Simulation summary

At the r²SCAN+D3(BJ) level, ordered SbN₂Se₁.₅S₀.₅ in Cm shows an average nearest-neighbor distance around Se (CN = 3) of 2.759 Å and an average nearest-neighbor distance around S (CN = 3) of 2.650 Å.
According to r²SCAN+D3(BJ), SbScSe₂Te in Cm has an average nearest-neighbor distance around Se (CN = 3) of 2.719 Å.
According to r²SCAN+D3(BJ), Pt₂TaSe₅Te in Cm has an average nearest-neighbor distance around Se (CN = 3) of 2.573 Å.
At the r²SCAN+D3(BJ) level, Pt₂SnS₂Te₃Se in Cm shows an average nearest-neighbor distance around Se (CN = 3) of 2.555 Å and an average nearest-neighbor distance around Te (CN = 3) of 2.708 Å.
According to r²SCAN, SnSrLi₂Te₃Se in Cm has an average nearest-neighbor distance around Se (CN = 3) of 2.577 Å and an average nearest-neighbor distance around Te (CN = 3) of 2.799 Å.
At the r²SCAN+rVV10 level, ordered GeSe₀.₂₅S₀.₇₅ in Pm shows an average nearest-neighbor distance around Se (CN = 3) of 2.542 Å and an average nearest-neighbor distance around S (CN = 3) of 2.435 Å.
According to r²SCAN+D3(BJ), TiSe₃ (titanium triselenide) in P2₁/m has an average nearest-neighbor distance around Se (CN = 3) of 2.568 Å.
According to PBEsol, ZnMgGeSe₃S in P1 has an average nearest-neighbor distance around Se (CN = 3) of 2.475 Å.
According to r²SCAN, Tl₃La₃SeS₂Te₃ in Cm has an average nearest-neighbor distance around Se (CN = 3) of 3.024 Å and an average nearest-neighbor distance around S (CN = 3) of 2.878 Å.
According to r²SCAN+D3(BJ), ordered In₀.₅Ga₀.₅S₀.₂₅Te₀.₅Se₀.₂₅ in Pm has an average nearest-neighbor distance around Se (CN = 3) of 2.575 Å and an average nearest-neighbor distance around Te (CN = 3) of 2.732 Å.
At the r²SCAN+rVV10 level, Sn2Ge2STe2Se in Pm shows an average nearest-neighbor distance around Se (CN = 3) of 2.585 Å and an average nearest-neighbor distance around Te (CN = 3) of 2.856 Å.
According to r²SCAN+rVV10, Mo₂WSTe₄Se in Cm has an average nearest-neighbor distance around Se (CN = 3) of 2.539 Å and an average nearest-neighbor distance around Te (CN = 3) of 2.716 Å.
According to rVV10, Sn2Se2S in Pm has an average nearest-neighbor distance around Se (CN = 3) of 2.838 Å and an average nearest-neighbor distance around S (CN = 3) of 2.787 Å.
According to r²SCAN+rVV10, Sn₃Pb₃SeS₅ in Cm has an average nearest-neighbor distance around Se (CN = 3) of 2.852 Å and an average nearest-neighbor distance around S (CN = 3) of 2.773 Å.
At the r²SCAN level, AlInBeSe₂S₂ in C2 shows an average nearest-neighbor distance around Se (CN = 3) of 2.410 Å and an average nearest-neighbor distance around S (CN = 3) of 2.295 Å.
At the HSE06+D3 level, ordered HgTeSe₀.₅S₁.₅ in Cm shows an average nearest-neighbor distance around Se (CN = 3) of 2.676 Å and an average nearest-neighbor distance around S (CN = 3) of 2.582 Å.
According to HSE06, Lu₃K₃Se₂S₄ in C2/m has an average nearest-neighbor distance around Se (CN = 3) of 2.838 Å and an average nearest-neighbor distance around S (CN = 3) of 2.717 Å.
At the r²SCAN+D3(BJ) level, ordered PtPdTe₃Se₀.₅S₀.₅ in Cm shows an average nearest-neighbor distance around Se (CN = 3) of 2.614 Å and an average nearest-neighbor distance around S (CN = 3) of 2.531 Å.
According to r²SCAN+D3(BJ), ordered Al₂S₂Te₀.₅Se₀.₅ in Cm has an average nearest-neighbor distance around Se (CN = 3) of 2.491 Å and an average nearest-neighbor distance around Te (CN = 3) of 2.672 Å.
At the r²SCAN level, Au2In2Te3Se in P1 shows an average nearest-neighbor distance around Se (CN = 3) of 2.747 Å.
According to HSE06, PbLi₂GeSe₃S in Cm has an average nearest-neighbor distance around Se (CN = 3) of 2.508 Å and an average nearest-neighbor distance around S (CN = 3) of 2.380 Å.
At the r²SCAN+rVV10 level, W2Mo2Te7Se in Pm shows an average nearest-neighbor distance around Se (CN = 3) of 2.553 Å and an average nearest-neighbor distance around Te (CN = 3) of 2.720 Å.
At the PBEsol level, InBi₂TeSe₃Cl in Cm shows an average nearest-neighbor distance around Se (CN = 3) of 2.801 Å and an average nearest-neighbor distance around Te (CN = 3) of 2.941 Å.
At the r²SCAN level, InCd₂KTe₃Se in Cm shows an average nearest-neighbor distance around Se (CN = 3) of 2.670 Å and an average nearest-neighbor distance around Te (CN = 3) of 2.857 Å.